Simulation summary

Within HSE06 on r²SCAN+rVV10 geometries, monolayer Al2S2Se in the α-In2Se3 structure with atomic sequence S–Al–S–Al–Se from bottom to top (relaxation started from the polar configuration with the tetrahedral metal site below the octahedral one) (remark: not checked against measurements) is found to have a calculated band gap Eg of 1.9 eV. lanthanum and phosphorus co-doped Hf0.5Zr0.5O2, antipolar orthorhombic phase (Pbca), at 3.12% and 3.12% of cation sites, respectively (no applied stress, one SQS realization with cell contents Hf15Zr15LaPO64) was studied in HSE06 on r²SCAN+rVV10 geometries (remark: not checked against measurements), where its calculated band gap Eg (counting any defect levels) equals 5.3 eV. w-AlN with 4.17% As on the anion sublattice (no external stress, supercell composition Al48N46As2) was studied in HSE06 on r²SCAN+rVV10 geometries (remark: this method missed its lab check), where its calculated band gap Eg (counting any defect levels) equals 4.4 eV. Within HSE06 on r²SCAN+rVV10 geometries, HfO2 (polar orthorhombic, No. 29) doped with Mg and Nb on 3.12% and 6.25% of the cation sites respectively (zero stress, single Hf29Nb2MgO64 SQS cell, homogeneous polarization switching with polar and spacer layers interchanged) (remark: another path to the same state is lower) is found to have a calculated band gap Eg (at the transition state) of 5.0 eV.